compound & case & theory & remark & result \\
\hline
(111) surface of iridium with 25% of its fcc hollows occupied by oxygen in a 2×2 superstructure & O atom (in C6H5CoO; bonded to C, and to Ir of the surface) of reacted CoCp(CO)2 (split into C6H5CoO (on Ir) and CO (on Ir)), adsorbed at a surface density of 0.98 × 10¹⁴ per cm² & PBEsol ΔSCF on r²SCAN+rVV10 geometries & its lab check passed, but had no case like this; other products may be lower & O 1s core-electron binding energy (CEBE) from E_F on a scale anchored to one measured line 531.18 eV \\
amorphous Al2O3 with 7.2 F per nm² & surface O atom (bonded to 3 Al, and to Ga of the adsorbate; 2.0 Å below the adsorbate-free surface's top heavy atom) beside intact adsorbed GaMe3, coverage 0.90 per nm² & HSE06 ΔSCF on r²SCAN+rVV10 geometries & its lab check passed, but had no case like this; one small patch, and a learned potential made the glass; the surface is metastable, as it has a lower form; at best metastable, as a reacted form is lower; a bond of the surface opens & oxygen 1s ionisation energy referred to the adsorbate-free surface's vacuum level after calibration against a single measured line 538.64 eV; O 1s binding energy shift relative to the substrate peak 0.92 eV \\
amorphous SiO2 with 2.1 OSiMe3 and 2.1 OH per nm² & surface O atom (bonded to H and Si; accepting an H bond from O, donating an H bond to O; 3.8 Å below the surface's top heavy atom) & HSE06 ΔSCF on r²SCAN+rVV10 geometries & its lab check passed, but had no case like this; one small patch, and a learned potential made the glass; the surface is metastable, as it has a lower form & O 1s core-electron binding energy (CEBE) relative to vacuum after calibration to a single measured line 538.10 eV; O 1s binding energy shift relative to the substrate peak 0.56 eV \\
a-HfO2 with Pt(111) top and bottom electrodes & O atom (bonded to 3 Hf at 2.08 to 2.53 Å and 1 Pt at 2.12 Å; 2.2 Å into the amorphous HfO2 from the electrode's outer plane) in a stack & r²SCAN ΔSCF & atoms' shifts narrowly missed their lab check; one small model of the interface; the stack has a lower, rebuilt form; the oxide's binding energies are probably too high & BE(O 1s) from the Fermi level after calibration against a single measured line 529.40 eV \\
bare tetragonal SrTiO3(001), SrO-ended & surface O atom (bonded to 2 Ti and 4 Sr; 2.0 Å below the surface's top heavy atom; one of 16 alike) & PBEsol ΔSCF on r²SCAN+rVV10 geometries & its lab check passed, but had no case like this; the real surface's full reconstruction is left out & O 1s core-electron binding energy (CEBE) relative to vacuum after calibration to a single measured line 532.45 eV; O 1s binding energy shift relative to the substrate peak 0.69 eV \\
fluorine-passivated Si(100)-2×1 surface with a single F on every dimer atom & O atom (bonded to 2 Si of the surface) of reacted N2O (split into N2 (with no bond to the surface) and O (on Si)), adsorbed at a surface density of 0.85 × 10¹⁴ per cm² & r²SCAN ΔSCF on r²SCAN+rVV10 geometries & other products may be lower & oxygen 1s ionisation energy referred to the adsorbate-free surface's vacuum level after calibration against a single measured line 537.86 eV \\
bare (110) surface of rutile SnO2 & surface O atom (bonded to 2 Sn, and to Mo of the adsorbate; level with the adsorbate-free surface's top heavy atom) beside the adsorbed product of the step MoO2Cl2 → MoO2Cl* + Cl*, adsorbed at a surface density of 0.78 × 10¹⁴ per cm² & r²SCAN ΔSCF on r²SCAN+rVV10 geometries & its lab check passed, but had no case like this; the product may have lower forms & oxygen 1s ionisation energy referred to the adsorbate-free surface's vacuum level after calibration against a single measured line 536.71 eV; O 1s binding energy shift relative to the substrate peak -0.23 eV; O 1s CLS in the initial-state approximation, relative to the substrate peak -0.04 eV; final-state contribution to the O 1s core-level shift relative to the substrate peak -0.19 eV \\
TiN(111) slab capped by a complete O plane in place of the next N plane, with one O–H bond per three capping O atoms & surface O atom (bonded to H and 3 Ti; donating an H bond to O, donating an H bond to S; 0.1 Å below the adsorbate-free surface's top heavy atom) beside reacted MeSO3H (split into CH3O3S (with no bond to the surface) and H (on O)), adsorbed at a surface density of 1.08 × 10¹⁴ per cm² & PBEsol ΔSCF on r²SCAN+rVV10 geometries & its lab check passed, but had no case like this; an idealized termination; other products may be lower & O 1s core-electron binding energy (CEBE) from E_F on a scale anchored to one measured line 531.44 eV \\